Computed values

CrRh2 (I41/amd) was studied in PBEsol+DMFT, where its max. long-lived d moment (PM state) equals 1.437 μB, its max. d-shell μ_inst equals 2.522 μB and its quasi-particle mass in units of the bare band mass equals 2.215.
Ni2Pd2Cu (Cmcm) was studied in EAM (force field), where its cell volume per atom equals 12.9 Å^3/atom.
Ag4Cu2Ni3 (Cm) was studied in DFT (PBEsol), where its net magnetic moment μ equals 0.05 μ_B/atom.
Within vdW-DF2, substitutional palladium on the aluminum site (Pd(Al)) in Ti4AlN3 (P63/mmc) (12.5% Pd substitution) is found to have a calculated E_gap (HOMO-LUMO) of 0.000 eV.
Within MACE-MPA-0 (machine-learned potential), Fe3Pt2Pd2Ni3 (P4mm) is found to have an incompressibility of 193 GPa.
CaMgGa2 (Fm-3m) was studied in MS2, where its heat of formation equals -0.31 eV per atom.
Within DFT (r2SCAN), substitutional palladium on the nickel site (Pd(Ni)) (site 1 of 3) in TaNi7 (P-6m2) (substituted fraction x = 1/21) is found to have a DOS within ~0.4 eV of E_F of 1.370 states/eV per atom.
The (010) surface of FePt3Ni4 (Immm) (3.7 Å slab) was studied in r2SCAN+rVV10, where its work function equals 5.18 eV.
Substitutional lead on the silicon site (Pb(Si)) in orthorhombic PtSi (25% Pb substitution) was studied in DFT (PBEsol), where its DOS within ~0.4 eV of E_F equals 0.303 states/eV per atom.
Within PBEsol+DMFT, MoFe4Rh (F-43m) is found to have a max. long-lived d moment (PM state) of 1.319 μB, a max. d-shell μ_inst of 2.169 μB and a quasi-particle mass in units of the bare band mass of 2.924.
The (001) surface of Ir2Rh (I4/mmm) (11.4 Å slab) was studied in DFT (PBEsol), where its work function equals 5.70 eV.
Within r2SCAN+D3(BJ)-ATM, the (10-10) surface of Ca3PdIn3Sn2 (P-62m) (6.5 Å film) is found to have a DOS within ~0.2 eV of E_F of 0.787 states/eV per atom.
The (10-11) surface of Li2SrAg2P2 (R-3m) (11.0 Å slab) was studied in DFT (r2SCAN), where its calculated bandgap equals 0.56 eV.
Al2SiTe (I-42d) was studied in DFT (PBEsol), where its calculated bandgap equals 0.92 eV.
The (10-10) surface of NaTl2CrCl6 (P-3m1) (17.9 Å slab) was studied in DFT (r2SCAN), where its largest single-site spin moment (m_max) equals 2.818 μB.
The (11-20) surface of HfTiN2 (R-3m) (4.6 Å slab) was studied in r2SCAN+SOC (remark: doubtful: it includes the strain energy of another functional's geometry), where its E_surf equals 3.06 J/m2.
The (101) surface of Mg4GaSn (P4/mmm) (15.2 Å slab) was studied in HISS (remark: doubtful: it includes the strain energy of another functional's geometry), where its E_surf equals 0.58 J/m2.
Substitutional antimony on the tin site (Sb(Sn)) in Ag2FeSnSe4 (Pmn21) (substituted fraction x = 1/4) was studied in LC-ωPBE (remark: doubtful), where its calculated max. energy gap near E_F equals 4.827 eV and its calculated E_gap (HOMO-LUMO) equals 4.827 eV.
Within rVV10, Sn2Se3 (R-3m) is found to have a lowest q = 0 optical phonon frequency ν_opt (minus sign if imaginary) of 44.23 cm^-1.
Within DFT (PBEsol), the (100) surface of Ca4YSe5 (I4/m) (9.2 Å slab) (remark: doubtful) is found to have a DOS within ~0.2 eV of E_F of 0.376 states/eV per atom.
Substitutional nitrogen on the oxygen site (N(O)) (site 1 of 3) in åkermanite-type Sr2CuSi2O7 (7.14% N substitution) was studied in DFT (PBEsol) (remark: doubtful), where its calculated max. energy gap near E_F equals 2.595 eV.
Within DFT (r2SCAN), the (11-20) surface of Fe3Ni5 (R3m) (6.2 Å film) is found to have a work function of 4.13 eV.
Within DFT (LDA), Ga4As2PBi (P-42m) is found to have a ΔH_mix relative to Ga4As3Bi (P-43m) and Ga4P3Bi (P-43m) of 2.683 meV per atom.
The (100) surface of Ti2NiAl (I4/mmm) (6.2 Å slab) was studied in DFT (LDA), where its DOS within ~0.2 eV of E_F equals 1.297 states/eV per atom.
Within DFT (PBEsol), an isolated sheet of Mo2Te3Se (remark: doubtful) is found to have an ionisation energy of 4.87 eV.
Within MACE-MPA-0 (machine-learned potential), the (110) surface of WIrCo2 (Cmcm) (9.1 Å slab) is found to have an E_surf of 2.55 J/m2.
The (11-20) surface of Co2Pt2Ni3 (R-3m) (3.9 Å slab) was studied in DFT (r2SCAN), where its E_surf equals 2.14 J/m2.
CoAlO4 (Cmmm) was studied in hybrid DFT (HSE06), where its cell volume per atom equals 8.8 Å^3/atom.
The (010) surface of La3Ni4Ga2 (C2/m) (8.4 Å slab) was studied in DFT (PBEsol), where its work function equals 3.41 eV.
CrIr2Rh (Ama2) was studied in DFT (r2SCAN), where its heat of formation equals -0.18 eV per atom.
Within hybrid DFT (HSE06), Sc4AgZn2Al (R-3m) is found to have a DOS within ~0.2 eV of E_F of 0.493 states/eV per atom.
FePdPt3 (Cm) was studied in DFT (PBEsol), where its incompressibility equals 243 GPa.